Simulation summary

When a Ga₄AlAs₄Sb(0 1 0) slab (space group Cm) (t_film = 6.1 Å) is calculated with DFT-r2SCAN (remark: doubtful: it includes the strain energy of another functional's geometry), the surface energy per unit area is 0.74 J m⁻². When a ThAgPO(1 0 0) slab (space group P4/nmm) (t_film = 5.9 Å) is calculated with DFT-PBEsol, the surface energy per unit area is 1.61 J m⁻². When a MgCdZnO₃(0 1 0) slab (space group Cm) (t_film = 6.6 Å) is calculated with MACE-MPA-0 (machine-learned potential), the surface energy per unit area is 0.92 J m⁻². When an Ir₃Ni₂(1 0 0) slab (space group C2/m) (t_film = 3.8 Å) is calculated with DFT-PBEsol, the surface energy per unit area is 2.98 J m⁻². When a rocksalt zirconium(III) nitride(0 0 1) slab (t_film = 11.5 Å) is calculated with DFT-PBE, the surface energy per unit area is 1.35 J m⁻². When a WGeSi(1 1 0) slab (space group I4mm) (t_film = 7.0 Å) is calculated with SevenNet-l3i5 (machine-learned potential), the surface energy per unit area is 1.54 J m⁻². We ran PW91 on a Rh₂CoNi₂Al₅(1 0 0) slab (space group C2/m) (t_film = 5.9 Å) (remark: doubtful: it includes the strain energy of another functional's geometry) and found that its surface energy per unit area is 1.92 J m⁻². When the (11-20) surface of Co2NiSi6 (space group P-3m1) (7.5 Å film) is calculated with DFT-PBE (remark: doubtful: it includes the strain energy of another functional's geometry), the surface energy per unit area is 1.56 J m⁻². When a WVO₄(0 1 0) slab (space group Cmmm) (t_film = 6.9 Å) is calculated with DFT-PBE, the surface energy per unit area is 0.69 J m⁻². We ran PET-OMat-S (machine-learned potential) on the (10-10) surface of LiAuSn2 (space group P-3m1) (7.5 Å film) and found that its surface energy per unit area is 0.46 J m⁻². We ran DFT-PBEsol on a beta-cobalt metal(1 1 0) slab (t_film = 7.3 Å) (remark: doubtful: it includes the strain energy of another functional's geometry) and found that its surface energy per unit area is 3.39 J m⁻². When Co (Fm-3m) is measured, the mean surface energy is 2.282 J/m² (high temperature, near melting point). When the (1 1 0) surface of aluminium antimonide (AlSb) (space group F-43m) (t_film = 17.4 Å) is calculated with SCAN (remark: doubtful: it includes the strain energy of another functional's geometry), the surface energy per unit area is 0.69 J m⁻². We ran BLYP on an InScO₃(1 0 0) slab (space group C2/m) (t_film = 11.5 Å) (remark: doubtful: it includes the strain energy of another functional's geometry) and found that its surface energy per unit area is 0.51 J m⁻². When a 4H-metallic silver(10-10) slab (space group P6₃/mmc) (t_film = 10.2 Å) is calculated with CHGNet 0.3.0 (machine-learned potential), the surface energy per unit area is 0.52 J m⁻². Experiment gives Ag (Fm-3m) a mean surface energy of 1.14 J/m². When the (1 0 0) surface of hafnium zirconate (HfZrO₄) (space group Pmmn) (t_film = 5.4 Å) is calculated with DFT-PBE, the surface energy per unit area is 1.65 J m⁻². We ran DFT-r2SCAN on a HfTiN₂(10-10) slab (space group P-3m1) (t_film = 10.5 Å) (remark: doubtful: it includes the strain energy of another functional's geometry) and found that its surface energy per unit area is 1.87 J m⁻².